Computed values

formula; space group; functional; remark; magnetization M [Bohr magnetons per atom]
Ca2FeN2 (calcium iron nitride); #12; r²SCAN; -; 0.00
BaSrNi2O4; C2/m; r²SCAN; -; 0.00
ZrNiB2 (zirconium nickel boride); #62; GGA-PBE; -; 0.00
KB3O5; #19; r2SCAN+rVV10; -; 0.00
Rb2AuAs (rubidium gold arsenide); #63; HSEsol; -; 0.00
NaSr2LaTe4; P4/nmm; r²SCAN; -; 0.00
Li2BiInF6 (lithium bismuth indium fluoride); #20; r²SCAN; -; 0.00
Pd3SeS5; P21; r2SCAN+rVV10; -; 0.00
RuReBr6; P-31m; r2SCAN+rVV10; -; 0.00
BeCaAsH; #156; r2SCAN+rVV10; -; 0.00
CsI; Fm-3m; r2SCAN+U; -; 0.00
CuTeSeCl; P21/c; r2SCAN+D4; -; 0.00
CaAu2Si2 (calcium gold silicide); #139; r²SCAN; -; 0.00
BaYCo2O5 (barium yttrium cobalt oxide); #99; r2SCAN+U; the magnetic order is undecided; 0.25
CaPb3S4; Pm-3m; r²SCAN; -; 0.00
Rb3Au6Hg; Cmmm; r²SCAN; -; 0.00